Compound & Case & Method & Remark & Result \\
\hline
glassy ZrSiO$_4$ & one H2O molecule, at one cell's bottleneck, in a ring of 4 Zr, 3 Si and 7 O atoms, centred 2.29 Å from the nearest atom of the undisturbed glass, closest contact H to O 1.90 Å & rev-vdW-DF2 on r2SCAN+rVV10 geometries & not checked against measurements; a learned potential made the glass; for the intact gas, which may also react with the glass & energy barrier for permeation from the gas phase to the highest saddle point on the most favourable path through the glass -0.09 eV; diffusion barrier (highest point on the lowest-barrier path through the glass, relative to the lowest-energy site) 0.97 eV \\
glassy HfO$_2$ & one triplet O2 molecule, at the migration bottleneck of one glass model, centred 1.52 Å from the nearest atom before gas insertion, tightest contact 2.11 Å from guest O to host O & rev-vdW-DF2 on r2SCAN+rVV10 geometries & not checked against measurements; a learned potential made the glass; bonds of the glass change; the search can miss sites where the gas takes an electron or reacts; for the intact gas, which may also react with the glass; the gas only turns or shifts at the saddle; the gas is partly an ion, which semilocal DFT favours; some of the gas's spin passes to the glass; a lower path may be missing & energy barrier for permeation from the gas phase to the highest saddle point on the most favourable path through the glass 3.60 eV; diffusion barrier (highest point on the lowest-barrier path through the glass, relative to the lowest-energy site) 1.57 eV \\
SiO$_2$ (amorphous, ordinary density, from bond switching) & one HF molecule, at one cell's bottleneck, in a ring of 7 Si and 7 O atoms, centred 2.45 Å from the nearest atom of the undisturbed glass, closest contact H to O 1.62 Å & PBE0-D3(BJ) on r2SCAN+rVV10 geometries & not checked against measurements; the glass is a bond-switching model & energy barrier for permeation from the gas phase to the highest saddle point on the most favourable path through the glass 0.07 eV; diffusion barrier (highest point on the lowest-barrier path through the glass, relative to the lowest-energy site) 0.46 eV \\
glassy CaMgSi$_2$O$_6$ & one H2 molecule, at one cell's bottleneck, in a ring of 2 Mg, 3 Si and 5 O atoms, centred 2.01 Å from the nearest atom of the undisturbed glass, closest contact H to O 2.16 Å & r2SCAN+rVV10 & not checked against measurements; a learned potential made the glass; one of the path's saddles is unconfirmed, so the barrier may be too low & energy barrier for permeation from the gas phase to the highest saddle point on the most favourable path through the glass 0.78 eV; diffusion barrier (highest point on the lowest-barrier path through the glass, relative to the lowest-energy site) 0.86 eV; permeation-barrier zero-point correction ΔE$_{ZPE}$ 0.13 eV \\
amorphous GeSe2 & one N2 molecule & r2SCAN on r2SCAN+rVV10 geometries & not checked against measurements; a learned potential made the glass; in some cells the top is approximate, as no saddle converged & energy barrier for permeation from the gas phase to the highest saddle point on the most favourable path through the glass, median across 5 simulation cells 0.86 eV \\
glassy TiSi$_2$O$_6$ & one N2 molecule, at one cell's bottleneck, in a ring of 2 Ti, 4 Si and 6 O atoms, centred 2.24 Å from the nearest atom of the undisturbed glass, closest contact N to O 2.55 Å & rev-vdW-DF2 on r2SCAN+rVV10 geometries & not checked against measurements; a learned potential made the glass; bonds of the glass change & energy barrier for permeation from the gas phase to the highest saddle point on the most favourable path through the glass 0.98 eV; diffusion barrier (highest point on the lowest-barrier path through the glass, relative to the lowest-energy site) 1.23 eV \\
glassy Hf$_2$Si$_2$O$_5$N$_2$ & one H2 molecule, at one cell's bottleneck, in a ring of 1 Hf, 5 Si, 4 N and 2 O atoms, centred 1.98 Å from the nearest atom of the undisturbed glass, closest contact H to O 2.15 Å & rev-vdW-DF2 on r2SCAN+rVV10 geometries & not checked against measurements; a learned potential made the glass & energy barrier for permeation from the gas phase to the highest saddle point on the most favourable path through the glass 0.96 eV; diffusion barrier (highest point on the lowest-barrier path through the glass, relative to the lowest-energy site) 0.93 eV \\
glassy Y$_2$Si$_2$O$_7$ & one Kr atom, at one cell's bottleneck, in a ring of 4 Y, 1 Si and 5 O atoms, centred 1.51 Å from the nearest atom of the undisturbed glass, closest contact Kr to O 2.53 Å & rev-vdW-DF2 on r2SCAN+rVV10 geometries & not checked against measurements; a learned potential made the glass; bonds of the glass change; counted from a lower form of the glass; a lower path may be missing & energy barrier for permeation from the gas phase to the highest saddle point on the most favourable path through the glass 4.58 eV; diffusion barrier (highest point on the lowest-barrier path through the glass, relative to the lowest-energy site) 3.51 eV \\